Simulation summary

According to HSE, aluminum-site carbon in alpha-aluminum(III) oxide (total magnetic moment 1 μB for q = -2 and 2 μB for q = -3) (remark: one charge is never the lowest (negative U); the spin is unsure; such values missed their lab check) has a relaxation energy (charge -2, from the geometry of charge -3) of 1.51 eV, a Huang Rhys factor (charge -2, from the geometry of charge -3) of 26, an effective phonon energy (charge -2, along the -2/-3 configuration coordinate) of 51 meV, a relaxation energy (charge -3, from the geometry of charge -2) of 1.91 eV, a Huang Rhys factor (charge -3, from the geometry of charge -2) of 25 and an effective phonon energy (charge -3, along the -2/-3 configuration coordinate) of 72 meV. According to DD-r2SCAN, oxygen-site carbon in ferroelectric orthorhombic hafnium(IV) oxide (O site with Hf coordination number 4 and average bond distance 2.18 Å, supercell moment 1 μB for charge +3, 0 μB for charge +2) (remark: it has rearranged away from the named sites; such values missed their lab check) has a relaxation energy (charge +3, from the geometry of charge +2) of 1.25 eV, a Huang Rhys factor (charge +3, from the geometry of charge +2) of 35, an effective phonon energy (charge +3, along the +3/+2 configuration coordinate) of 31 meV, a relaxation energy (charge +2, from the geometry of charge +3) of 1.21 eV, a Huang Rhys factor (charge +2, from the geometry of charge +3) of 35 and an effective phonon energy (charge +2, along the +3/+2 configuration coordinate) of 30 meV.